Simulation summary

Task: estimate the HISS result for an As vacancy–H complex in the interface region of Al2O3 on the In-terminated (001) surface of InAs (2.0 Å from interface 1 into the InAs, whose upper (001) face is cation-terminated and abuts Al2O3) (remark: one site in one model; a metastable level in HSE06; includes a wider rearrangement of the stack; its depth differs with its charge; the same calculation in HSE06 missed its lab check).
Answer: trap energy ET − EV for the +1/0 transition, with respect to the InAs valence band 0.40 eV